First-principles data

## (10-10)-oriented Hf5In surface (P-62m), slab thickness = 9.4 Å
LDA results
remark: doubtful: it includes the strain energy of another functional's geometry
surface energy: 2.5 J/m2

## MnSi2 (manganese disilicide), thin (001)-oriented layer, thickness of about 15 Å, with substitution of the outermost Si by Au
r2SCAN results
net magnetic moment: 0.6 μB/atom

## Hf5SSe8Te (Cm)
HSE06+D3 results
mean spacing of the layers: 6.420 Å

## MgCd3Hg2Te6 (C2), indium replacing mercury (site 2 of 2), 1 out of 6
PBEsol+D3(BJ) results
remark: doubtful: it includes the strain energy of another functional's geometry
substitution energy: 0.4 eV

## Sc8Fe3RuPd4 (I4/mmm)
PBEsol results
volume: 16 Å³/atom

## Y2SnTe4 (P-1), bismuth replacing tin, 1 out of 5
LDA results
theoretical widest gap near the Fermi level: 0.384 eV
theoretical gap between filled and empty levels: 0.000 eV

## anti-bixbyite trimagnesium dinitride, manganese replacing magnesium, 1 out of 24
r2SCAN results
substitution energy: 0.9 eV

## (100)-oriented MgPdGa surface (I4mm), slab thickness = 6.5 Å
r2SCAN results
work function: 3.8 eV

## (100)-oriented CsNaSb surface (I4/mmm), slab thickness = 10.9 Å
r2SCAN results
mean distance to the nearest neighbour: 3.286 Å
distance between the film's outermost nuclei: 9.710 Å
shortest distance between two atoms: 2.855 Å

## (11-20)-oriented CuAlF6 surface (R-3), slab thickness = 7.3 Å
r2SCAN results
theoretical band gap: 0.3 eV

## (10-10)-oriented hexagonal Laves phase NbCr2 surface, slab thickness = 8.4 Å
PBEsol results
theoretical band gap: 0.0 eV

## (100)-oriented TaGeSb surface (P4/nmm), slab thickness = 11.1 Å
LDA results
density of states within about 0.2 eV of the Fermi level: 0.592 states/eV per atom